Calculated properties

B2 VRu, Hf atom occupying a vanadium lattice site, 1 out of 16 by HSE06 (remark: doubtful: it includes the strain energy of another functional's geometry) => substitution energy -0.64 eV
Pd20Te7 in R-3, Ni substituting for Pd (site 3 of 4), 1 in 20 by r2SCAN => substitution energy 0.77 eV
orthorhombic CoSe2 in Pnnm, Mg substituting for Co, 1 in 8 by HSE06 (remark: doubtful: this method may have relaxed the cell to another structure than the given one) => substitution energy -1.34 eV
Ba2TiSnO6 in Pmm2, As substituting for O (site 1 of 5), 1 in 24 by MS-PBEl (remark: doubtful: it includes the strain energy of another functional's geometry) => substitution energy 7.60 eV